DFT results

DFT-PBEsol run on Lu,Ta-codoped polar orthorhombic Hf0.5Zr0.5O2 (Pca2₁) with 6.25% Lu and 6.25% Ta on the cation sites, zero stress, single Hf14Zr14Lu2Ta2O64 SQS cell, homogeneous polarization switching with polar and spacer layers interchanged (remark: not checked against measurements) finished: energy offset of the reversed-polarization state from the starting state, without dopant migration = -1.8 meV per formula unit, Psp (half the switching charge along c) = 54.3 μC/cm²
HSE06 on r2SCAN geometries run on reduced-density amorphous InGaZnO4 (ρ = 5.24 g cm⁻³), O atom (bonded to 2 Ga and 1 Zn; 3.58 Å from the defect) at interstitial H (charge -1; as H on metal; nearest metals Zn at 1.7 Å, Zn at 1.8 Å, Zn at 2.9 Å, In at 3.0 Å and Ga at 3.6 Å) (remark: such values missed their lab check; a learned potential made the glass; usually not the lowest form at this charge; includes a lasting rearrangement of the glass) finished: ¹⁷O C_Q = 4.48 MHz
r2SCAN+rVV10 run on wurtzite-type AlN with chromium substituted on 41.7% of the cation sites, cell and ions relaxed to zero stress, single Al28Cr20N48 SQS cell (remark: an electronic state is unsure) finished: volume per cation = 21.44 Å3, c/a ratio = 1.512, average internal cell parameter u, in units of c = 0.3981, total magnetization of the cell, spin only, initialized ferromagnetically = 60 μB
LC-ωPBE-D3(BJ)/SMD//B3LYP-D4 run on water attack facilitated by H3PO4(aq) on the SiN_x model cluster Si(NH2)F2-N(SiH3)2 with rupture of the Si–N bond, with 3 extra explicit water molecules and 1 M etchant, via an associative route (remark: this method missed its lab check) finished: ΔG of adduct intermediate IM4 with respect to the separate reactants at 25 °C = -24.8 kJ/mol, ΔG (separated reactants → TS5, H transfer, T = 25 °C) = 11.0 kJ/mol, Gibbs energy change from the separated reactants to the fifth intermediate (adduct) at 25 °C = -14.9 kJ/mol, ΔG(TS6, Si–N cleavage) vs. separated reactants at 25 °C = 20.5 kJ/mol, product-complex free energy at 25 °C, referenced to the free reactants = -51.4 kJ/mol
transition-state theory on ωB97M-V//r2SCAN+rVV10 run on amorphous Al2O3 with 7.2 OH per nm², reaction O-H* + HfCl4 → O-HfCl3* + HCl, 1.11 nm² cell, gas at 10 Pa (remark: not checked against measurements; one patch of a glass that a learned potential made; other bonds change too; the slab has a lower form) finished: Arrhenius desorption energy E_des of the gaseous product, T = 250 °C = 0.18 eV, log10(k_des/s⁻¹) of the gaseous product at 250 °C = 12.8
HSE06 on r2SCAN geometries run on gallium zinc oxide (amorphous, 1 Ga per 5 Zn), Zn atom (neighbours O at 1.93, 1.98 and 2.00 Å; H at 1.68 Å; nearest metal Ga at 2.95 Å; 1.68 Å from the defect) at an O vacancy holding one H (charge 0; as H on metal; the missing O was bonded to 1 Ga and 3 Zn; nearest metals Ga at 1.6 Å, Zn at 2.0 Å, Zn at 2.1 Å, Zn at 2.8 Å and Ga at 3.2 Å) (remark: not checked against measurements; a learned potential made the glass; the isotropic part lacks core polarization; this form is never the stable one in HSE06) finished: isotropic ⁶⁷Zn hyperfine coupling constant = 82.7 MHz, principal ⁶⁷Zn HFCC (smallest in magnitude) = 76.5 MHz, intermediate-magnitude principal component of the zinc-67 hyperfine interaction = 77.3 MHz, ⁶⁷Zn hyperfine tensor eigenvalue of greatest magnitude = 94.2 MHz
ωB97M-V/C-PCM//B3LYP-D4 run on the aqueous oxidation of the Ge-Si bond of GeH-Si at a corner of a ten-atom cage cut from silicon and capped with H, as on a (111) face, with Si elsewhere (a cluster model of SiGe) by H2O2, 3 further explicit waters, etchant at 1 mol/L, multistep oxidation (remark: this method missed its lab check; in ωB97M-V/SMD it lies below a neighboring minimum, so is no barrier from that side) finished: free energy of TS1 with respect to the isolated reactants at 25 °C (Si–O formation with 2 H transfers) = 101.5 kJ/mol
transition-state theory on CCSD(T)//PBE0-D3(BJ) run on gas-phase reaction Rh(iPr-amd)(C2H4)2 + NH3 → Rh(NH2)(C2H4)2 + HiPr-amd, iPr-amd: N,N'-diisopropylacetamidinato (remark: not checked against measurements; the saddle lies below the separated products; the barrier from the reactants' complex may be much higher) finished: log10 of the pseudo-first-order rate coefficient (s⁻¹) at 200 °C under 100 Pa of the co-reactant = -5.0, log10 of the pseudo-first-order rate coefficient (s⁻¹) at 300 °C under 100 Pa of the co-reactant = -2.4, log10 of the pseudo-first-order rate coefficient (s⁻¹) at 400 °C under 100 Pa of the co-reactant = -0.6
PBE0-D3(BJ) run on the gas-phase reaction CuCl(C2H4) → CuCl + C2H4 finished: R(Cu-C_LG) in the reactant, LG = leaving group = 2.012 Å, total Mayer-Wiberg bond order to the leaving ligand = 0.68, sum of Bader atomic charges over the leaving ligand in the reactant = 0.05 e, electronic bond dissociation energy without fragment relaxation = 181 kJ/mol
r2SCAN+rVV10 run on a shorted capacitor of polar (Pca21) Hf0.5Zr0.5O2 (001) on Ti-ended TiN(111) and under W(110), 8 cation planes thick, ordered alloy, rock-salt TiN and bcc W strained to fit the film, abrupt single-domain model, polarization counted from cubic fluorite (remark: not checked against measurements) finished: lower principal strain of the bottom electrode to fit the film (positive if tensile) = 1.2 %, higher principal strain of the bottom electrode to fit the film (positive if tensile) = 1.4 %, lower principal strain of the top electrode to fit the film (positive if tensile) = 0.3 %, higher principal strain of the top electrode to fit the film (positive if tensile) = 2.1 %
DFT-PBEsol run on elemental ruthenium (#194), triangular Ru_15 island on the (0001) face, enclosed by square-microfacet (A) steps, one atom high on bulk lattice sites, without reconstruction, 6×6 slab supercell finished: energy gain upon relaxation = 1.68 eV, mean nearest-neighbour distance between island atoms = 2.628 Å, average elevation Δz above the pristine terrace = 2.02 Å
DFT-PBEsol run on vacancy-compensated Al-doped Pca2₁ HfO2, Al on 6.25% of cation sites and vacancies on 1.56% of O sites, (111) film, 0% biaxial strain, Hf30Al2O63 SQS cell, homogeneous polarization switching via the tetragonal phase (remark: not checked against measurements; the tetragonal structure is distorted) finished: activation barrier for ferroelectric switching = 51.8 meV per formula unit, energy offset of the reversed-polarization state from the starting state, without dopant migration = 34.0 meV per formula unit, Psp (half the switching charge along c) = 45.3 μC/cm²
HSE06-D3//r2SCAN+rVV10 run on acetic acid adsorbed on a free monolayer of MoS2, adsorbed without dissociation, 0.72/nm² (remark: not checked against measurements) finished: adsorption energy (negative if bound) = -0.38 eV
r2SCAN-D4//ωB97X-D3(BJ) run on gaseous MoCl2I, name: dichloroiodomolybdenum (remark: not checked against measurements) finished: vertical IP = 8.53 eV, adiabatic ionization energy (AIE) = 8.48 eV, adiabatic electron affinity = 2.48 eV
DFT (r2SCAN) run on Si (Fd-3m), Mg on Si's site at the 90° Shockley partial, Burgers vector 1/6⟨112⟩, line along ⟨110⟩, glide plane (111), core structure: glide set, with the double-period reconstruction, one defect per 15.4 Å of line (remark: this method missed its lab check) finished: defect–dislocation binding energy at EF = EV + 0.07 eV, positive for attraction = 1.20 eV, defect–dislocation binding energy at EF = EV + 0.59 eV, positive for attraction = 1.01 eV
ωB97M(2)//PBE0-D3(BJ) run on gas-phase reaction TiH(NEtMe)3 → Ti(NEtMe)2 + HNEtMe (remark: not checked against measurements; the saddle lies below the separated products; the program warned about an electronic state; the products need a change of spin) finished: ΔH‡_298K for a single step = 205.9 kJ/mol
DFT (r2SCAN) run on oxygen vacancy in W(110)/amorphous HfO2/W(110) capacitor stack, mixed Hf/W site (1 Hf, 3 W), 1.2 Å from the electrode's outermost plane at interface 1, 8.8×10¹³ cm⁻² (remark: one site in one model; not checked against measurements) finished: defect formation energy, EF set by the metal electrode, μ from the total energy of the O2 molecule = 4.28 eV, energy cost of moving oxygen from this site to an interstitial site deep in the electrode (negative when favourable) = 4.46 eV, ΔE(O: this site → nearer interface), negative if favorable = -0.22 eV
rev-vdW-DF2 run on cyclo[CH2CH2CHCHCH] adsorbed on Ni/Si-terminated NiSi(111) (remark: this method missed its lab check) finished: E_f (vs. CH4(g), H2(g)) = 3.09 eV
transition-state theory on HSE06-D3(BJ)//r2SCAN+rVV10 run on a-SiO2 with an OH site density of 4.1 sites/nm², pentakis(dimethylamido)tantalum adsorbed on a full inhibitor layer of (dimethylamino)trimethylsilane (bound by SiMe3(NMe2) + H* → SiC3H9* + C2H7N; 2.8 per nm²), 1.45 nm² periodic slab, gas held at 10 Pa (remark: not checked against measurements; one patch of a glass that a learned potential made; the slab has a lower form; with estimated vibrations) finished: log10 θeq of the intact molecule at 250 °C, neglecting reactions = -9.8
r2SCAN on r2SCAN+rVV10 geometries run on 180° domain boundary on (11-20) in wurtzite Al0.792B0.208N, armchair inversion domain boundary, single random configuration of 240 sites (remark: not checked against measurements; a lower form on the path isn't counted) finished: domain wall formation energy (DWE) = 337 mJ/m²
ωB97X-D3(BJ) run on gaseous SnCl3⁻, singlet, anion of: tin trichloride finished: r(Sn-Cl) (center to ligand) = 2.452 Å, ∠Cl–Sn–Cl = 96 °
rev-vdW-DF2//r2SCAN+rVV10 run on ZnF2(110), reaction Zn* + F* + HCl(g) → ZnCl* + HF(g) at a top Zn atom (originally bonded to 5 F), 1.65 nm² cell (remark: not checked against measurements) finished: ligand-uptake reaction energy = -0.29 eV
hybrid DFT (HSE06) run on substitutional N at the O site in amorphous Ga2O3, O site, originally CN = 3 with r(O–Ga) = 1.90, 1.90, 1.98 Å (remark: a learned potential made the glass; not checked against measurements, and a related check on crystals missed; one site in one model) finished: energy change on filling the oxygen vacancy from ½N2 (charge 0 before and -1 after, Fermi level at the conduction band edge, negative if favourable) = -1.21 eV, energy change on filling the oxygen vacancy from ½N2 (charge +2 before and -1 after, Fermi level at the conduction band edge, negative if favourable) = -2.45 eV
hybrid DFT (HSE06) run on lanthanum platinum silicide (LaPt2Si2) (#129), r²SCAN geometry finished: average Fermi velocity = 6.72 ×10⁵ m/s
DFT-PBEsol run on P at the Σ7 symmetric tilt GB with (321) boundary plane and [-111] rotation axis in fcc Ir, solute concentration at the boundary of 1 atom/0.83 nm² (remark: only its sign in r2SCAN was checked against measurements) finished: ΔW_sep per solute atom (Rice-Wang), as-cleaved solute site, negative for embrittlement = -0.65 eV
RPBE//rev-vdW-DF2 run on SiCl3CH3* → SiCl2CH3* + Cl* on the Si-terminated tetragonal WSi2(112) surface finished: Ea,app (from the gas-phase reactant) = 1.16 eV
r2SCAN+rVV10 run on H-covered Si0.25Ge0.75(001)-2×1, strained to the lattice of Si (−3.0%), reaction H* + H* → H2(g) (recombinative desorption) at the two atoms of one dimer (Si-H and Si-H), 2.36 nm² cell (remark: one random arrangement of the alloy) finished: ZPVE correction to the activation barrier = -0.10 eV, zero-point correction to ΔE_rxn, to the separated products = -0.16 eV
scalar-relativistic ωB97M-V run on isolated neutral Zr–In atom pair, lowest-energy spin-unrestricted solution found (remark: unlike r2SCAN's) finished: 2M_S at R = 1.2 Å = 3, 2M_S at R = 1.3 Å = 3, 2M_S at R = 1.4 Å = 3, 2M_S at R = 1.5 Å = 1, 2M_S at R = 1.6 Å = 1, 2M_S at R = 2 Å = 1
ωB97M(2) with measured sublimation enthalpies and rev-vdW-DF2's formation energy of the solid run on deposition of NbSi2(s) from NbCl5(g) and 13/12 Si3H8(g), releasing 5/4 SiCl4(g) and 13/3 H2(g) (remark: the same calculation in ωB97M-V missed its lab check) finished: reaction enthalpy ΔH at T = 298 K = -3.75 eV
DFT-PBEsol run on AlN(10-10) fully covered with Al–NH2 and N–H groups (one adsorbate per top-layer Al or N), band of the antisymmetric Mo-O stretch of O bonded to Mo (mixed with the twist of NH2 bonded to Al and Mo; one mode per cell) at the reacting site after the step N-H* + MoO2Cl2 → N-MoO2Cl* + HCl, computational cell 0.9 nm² in area (remark: not checked against measurements; the product may have lower forms; rough, from few k-points) finished: IIR per cell (in-plane, x + y) = 370 km/mol
harmonic transition-state theory on optB88-vdW//rev-vdW-DF2 run on the reaction AlH(Cp)* → Al(Cp)* + H* on Al-terminated θ-CuAl2(001) (remark: the same calculation in rev-vdW-DF2 missed its lab check on barriers) finished: log10(kf/s⁻¹) at 200 °C = 10.3, log10(kf/s⁻¹) at 300 °C = 10.7, log10(kf/s⁻¹) at 400 °C = 11.0, log10 of the site-normalized backward rate constant in s⁻¹ at unit coverages, 300 °C = 12.3
PBEsol + Boltzmann transport with a constant mean free path run on C14 Laves phase Os2Lu, r²SCAN geometry (remark: the same calculation in r2SCAN missed its lab check; a component's sign depends on the scattering that is assumed; so anisotropic that a polycrystal's value can lie far from the mean) finished: 295 K ordinary Hall coeff. (low field, B along a, − for electrons, + for holes) = 1.24 ×10⁻¹⁰ m³/C, initial slope dρ_H/dB of the ordinary Hall resistivity at 295 K for B ∥ c (negative if electron-like) = 1.98 ×10⁻¹⁰ m³/C, orientation-averaged normal Hall coefficient at 295 K (low field, negative for n-type conduction) = 1.48 ×10⁻¹⁰ m³/C